{"formula": "a Si vacancy near the interface of SiO2 on relaxed Si0.5Ge0.5(001)", "case": "0.8 Å into the Si0.5Ge0.5 from interface 2, at a site bonded to 1 Ge + 2 O + 1 Si", "xc": "TASK", "remark": "one site in one model; shallow levels aren't counted; the defect moves or rebonds away from this site", "stable charge with the Fermi level at the VBM of Si0.5Ge0.5 [e]": 0.00, "stable charge with the Fermi level at the CBM of Si0.5Ge0.5 [e]": -2}